Computed values

Task: estimate the DFT (PBEsol) result for SrHfO3 (Cmcm) (+1.5% biaxial strain in the (010) plane).
Answer: lowest zone-centre optic mode frequency (negative when imaginary) -86.48 cm⁻¹, mean clamped-ion dielectric constant 4.473 and long-wavelength refractive index n$_∞$ averaged over polarisation directions 2.115

Q: What does hybrid DFT (HSE06) give for Fe6SiGe2 (P-62m) (remark: doubtful: the run may have ended in a false, metastable or unconverged electronic or spin state)?
A: The lowest zone-centre optic mode frequency (negative when imaginary) is -426.6 cm⁻¹.